| crystal | symmetry | system | method | mean isomer shift against CaSnO3 or SnO2 [mm/s] |
|---|---|---|---|---|
| CoSn3 | Cmce | 119Sn Mössbauer effect | r2SCAN meta-GGA | 2.18 |